Calculated properties

compound	space group	system	theory	remark	result
InMe3 adsorbed on AlN(0001), with three F for every four top Al atoms	-	coverage 1.00 per nm², intact	r2SCAN+rVV10	not checked against measurements; partly dissociated, with a bond stretched by over 18%; the slab has an unscreened polarization field; at best metastable, as a reacted form is lower in r2SCAN+rVV10; a bond of the surface opens	adsorption energy (negative if bound) -2.63 eV
In-Ga-Zn oxide (amorphous, 3:2:1 metal atomic ratio)	-	Ga atom (bonded to 4 O; 3.49 Å from the defect) at an O vacancy (charge +2; the missing O was bonded to 1 In and 2 Ga; nearest metals Ga at 1.9 Å, Ga at 2.1 Å, In at 2.1 Å, In at 3.3 Å and Ga at 3.5 Å)	HSE06 on r2SCAN geometries	such values missed their lab check; a learned potential made the glass; includes a lasting rearrangement of the glass	quadrupole coupling C_Q of ⁷¹Ga -30.9 MHz
Ta(NH2)3Br2 + NH3 → Ta(NH2)4Br + HBr (gas-phase protonolysis)	-	-	r2SCAN-D4 on a saddle from the learned potential OrbMol-v2	not checked against measurements; DFT didn't confirm this saddle	transition-state electronic energy relative to the separated reactants (singlet path) 30.3 kJ/mol
a-GaZnO (Ga:Zn = 2:1)	-	O atom (bonded to 3 Ga at 1.86 to 1.91 Å), quenched structure 7, no defects	r2SCAN meta-GGA	such values missed their lab check; a learned potential made the glass	quadrupole coupling C_Q of ¹⁷O 5.04 MHz; field-gradient asymmetry η 0.20
coherently strained Si0.5Ge0.5 on (001) silicon	-	Si atom (bonded to 3 Si at 2.35 to 2.42 Å; 2.1 Å from the defect's centre; 2.0 Å into the Si from the interface) at a Si vacancy (charge -2; 3.4 Å into the Si from the interface) in a stack	r2SCAN ΔSCF on HSE06 geometries	atoms' shifts narrowly missed their lab check; one small model of the interface; the frozen core made Si's shifts 12% too large in test molecules	core-level Si 2p binding-energy shift (relative to the same atom without the defect) -0.90 eV
hexagonal Os (osmium)	P63/mmc	vacancy-mediated migration of hafnium, substitutional on the Os site, paired with V_Os	PBEsol on r2SCAN geometries	the same calculation in r2SCAN missed its lab check on differences between solutes	activation energy of diffusion with equilibrium vacancies 6.28 eV; activation energy of diffusion at a fixed vacancy concentration 2.80 eV
gaseous TiCl3(NCO)	-	name: trichloro(isocyanato)titanium	G0W0@ωB97X-D3(BJ)//ωB97X-D3(BJ)	not checked against measurements	binding energy of occupied level 7 (counted from the highest, with levels of like energy grouped) 13.9 eV; binding energy of occupied level 8 (counted from the highest, with levels of like energy grouped) 16.5 eV; binding energy of occupied level 9 (counted from the highest, with levels of like energy grouped) 17.1 eV; binding energy of occupied level 10 (counted from the highest, with levels of like energy grouped) 18.3 eV; binding energy of occupied level 11 (counted from the highest, with levels of like energy grouped) 25.1 eV; binding energy of occupied level 12 (counted from the highest, with levels of like energy grouped) 29.1 eV
hydroxylated anatase TiO2(001), with 4.7 terminal OH per nm²	-	N atom (in C2H8N, which has no bond to the surface; bonded to 2 H and 2 C; donating 2 H bonds to O) of reacted HNMe2 (turned into C2H8N (with H from the slab, with no bond to the surface)), coverage 0.78 per nm²	HSE06 ΔSCF on r2SCAN+rVV10 geometries	the real surface's full reconstruction is left out; other products may be lower	core-level N 1s binding energy (from the vacuum level of the adsorbate-free surface, calibrated to one measured line) 407.21 eV
an O vacancy holding one H in amorphous In-Y oxide (In:Y = 5:1)	-	-	HISS	a learned potential made the glass; not checked against measurements; some of its traps are shallow in r2SCAN, and may ionise in a larger cell	standard deviation over sites of the transition level (+1/-1) 0.27 eV; standard deviation over sites of the transition level (+1/-1, after any downhill hop at each charge) 0.24 eV
ScAl	Pm-3m	Au migration by the vacancy mechanism, on Al's site, paired with a vacancy of Al	optB86b-vdW on r2SCAN geometries	not checked against measurements; the whole cell distorts, so it may depend on the cell's size; an upper bound; activation energies built on it missed their lab check	migration barrier (in all three dimensions) 2.49 eV; top of the highest hop in which the guest moves (above the lowest guest-vacancy pair) 1.72 eV
β-Si3N4(0001) terminated with 6.0 NH2 and 6.0 NH groups per nm²	-	reaction N-H* + B(OMe)3 → N-B(OMe)2* + MeOH (first ligand exchange), simulation box cross-sectional area: 1.50 nm2	rev-vdW-DF2//r2SCAN+rVV10	r2SCAN+rVV10 missed its lab check on barriers	activation barrier (from the adsorbed state) 1.13 eV; transition-state energy (relative to the separated reactants) 0.62 eV; reverse barrier (from the adsorbed products) 0.83 eV; overall barrier (largest rise from any state to a later one, desorption included) 1.13 eV
HfZrO4 (HZO)	Pc	F_O-Y_Zr, polar orthorhombic phase, Hf and Zr in alternate (001) planes, charge -1, spin 1/2, on the O site with 1 Hf and 2 Zr at a mean 2.11 Å, about C1 symmetry, nucleus: F with 1 Zr at 2.19 Å, 1 Hf at 2.21 Å and 1 Y at 2.34 Å, part of the defect, 2.19 Å from the atom with the most spin	r2SCAN on HSE06 geometries	this charge is never the stable one	net spin on the atom (in its Voronoi cell) 0.017 electrons
isolated Ag atom adsorbed at the B-type ledge of Al(111) (triangular microfacet geometry)	-	-	RPBE	-	energy at the step's foot relative to the terrace -0.542 eV
In-doped Σ7 (321)[-111] symmetric tilt grain boundary in bcc Mo	-	on the most open Mo site of the GB, 1 solute/0.93 nm²	r2SCAN meta-GGA	this method missed its lab check	segregation energy from a substitutional site in bulk Mo (negative if bound) -0.91 eV
single Cs atom on free-standing monolayer 1H-WSe2 with a V_WSe3 vacancy complex (one W and three neighbouring Se, cut from the upper face)	-	at the site where it settles coming from above	r2SCAN+rVV10	this method missed its lab check	height above the sheet's mid-plane 3.56 Å
zincblende gallium arsenide	F-43m	Au_Ga defect, charge -2, atom: As with 3 Ga at 2.41 Å and 1 Au at 2.48 Å, 2.5 Å from the defect	HSE06 ΔSCF on r2SCAN geometries	such values missed their lab check; one k-point can split like atoms by about 0.3 eV	core-level As 3d binding-energy shift (relative to the perfect crystal) -0.91 eV